According to r2SCAN, Pd₅NbMg₄ (space group P4/mmm, No. 123) has an electronic DOS in a window of about ±0.2 eV centered on the Fermi energy of 0.391 states/eV per atom.
At the PBEsol level, neutral La_Sr in LaSrSi₃ (space group Cmcm, No. 63) (30-atom supercell) shows an electronic DOS in a window of about ±0.4 eV centered on the Fermi energy of 0.571 states/eV per atom.
According to HSE06, Ir_Pb in galena (PbS) (space group Fm3̄m, No. 225) (doped with 6.25% iridium) has a calculated gap between the highest occupied and lowest unoccupied levels of 0.000 eV.
According to HSE06, the (11-20) surface of Ga5PAs3Sb (space group R3m) (6.1 Å film) has a conduction band minimum below the vacuum level of 4.59 eV.
At the PBEsol level, the Ta₂Ti₄C₅ (110) surface (space group C2/m, No. 12) (13.3 Å thick film) shows an electronic DOS in a window of about ±0.2 eV centered on the Fermi energy of 0.445 states/eV per atom.
According to TASK, the AlGaPAs (112̄0) surface (space group P3m1, No. 156) (7.8 Å thick film) has an ionisation energy of 5.81 eV.
According to r2SCAN, Al_Co in CoW (space group P6₃/mmc, No. 194) (1 in every 18 substituted) has an electronic DOS in a window of about ±0.4 eV centered on the Fermi energy of 0.844 states/eV per atom.
According to PBEsol, the Gd₂Ge₂O₇ (110) surface (space group C2/m, No. 12) (5.5 Å thick film) has a mean nearest-neighbour distance of 1.835 angstrom, a slab thickness d between the centres of the outermost atoms of 4.358 angstrom and a smallest interatomic separation of 1.737 angstrom.
According to HISS, the C40 VSi₂ (112̄0) surface (space group P6₂22, No. 180) (7.5 Å thick film) has an electronic DOS in a window of about ±0.2 eV centered on the Fermi energy of 0.336 states/eV per atom.
At the r2SCAN level, neutral P_B (site 5 of 6) in B₆N₃P₂As (space group P3m1, No. 156) (48-atom supercell) (remark: doubtful: the result may have an error that comes from the set-up or the analysis) shows a mean outward relaxation of the nearest neighbours around the defect of 0.193 angstrom.
At the r2SCAN+D3(BJ)-ATM level, a neutral S-on-Te antisite (next to 3 Hf) in HfSnS3Te (space group Cm) (24-atom cell, from the pure elements) shows an E_form of -1.26 eV.
According to PBEsol, Ni₃CoPd₄Ge₄ (space group I4̄2m, No. 121) has a mean atomic volume of 13.3 A^3/atom.